Calculated properties

Formula; System; Method; Remark; Result
amorphous indium gallium zinc oxide with an atomic ratio of In:Ga:Zn = 2:1:2; O atom (bonded to 2 Ga and 1 Zn at 1.87 to 2.05 Å), quenched structure 2, no defects; r2SCAN with semicore states; "such values missed their lab check; a learned potential made the glass"; ¹⁷O quadrupole coupling C_Q (eQV_zz/h) 4.40 MHz
amorphous form of InGaZnO4; "O atom (bonded to 1 In, 1 Ga and 2 Zn; 3.68 Å from the defect) at interstitial H (charge +1; as a hydroxyl; nearest metals Zn at 2.2 Å, Zn at 2.4 Å, Zn at 2.7 Å, In at 2.7 Å and In at 2.9 Å)"; r²SCAN; "such values missed their lab check; a learned potential made the glass"; "¹⁷O quadrupole coupling C_Q (eQV_zz/h) 1.20 MHz; EFG asymmetry parameter η 0.85"
amorphous indium gallium zinc oxide with an atomic ratio of In:Ga:Zn = 1:2:1; "O atom (bonded to 2 Ga and 1 Zn; 4.00 Å from the defect) at an O vacancy (charge 0; the missing O was bonded to 3 Ga; nearest metals Ga at 1.6 Å, Ga at 1.8 Å, Ga at 2.4 Å, Zn at 2.7 Å and Ga at 3.5 Å)"; r²SCAN; "such values missed their lab check; a learned potential made the glass"; "¹⁷O quadrupole coupling C_Q (eQV_zz/h) 4.69 MHz; EFG asymmetry parameter η 0.54"
amorphous In-Ga oxide (In:Ga = 1:5); "O atom (bonded to 3 Ga; 2.61 Å from the defect) at interstitial H (charge -1; as H on metal; nearest metals Ga at 1.5 Å, Ga at 2.5 Å, In at 2.5 Å, Ga at 3.0 Å and Ga at 3.2 Å)"; LAK on r2SCAN geometries; "such values missed their lab check; a learned potential made the glass; usually not the lowest form at this charge; includes a lasting rearrangement of the glass"; ¹⁷O quadrupole coupling C_Q (eQV_zz/h) 6.35 MHz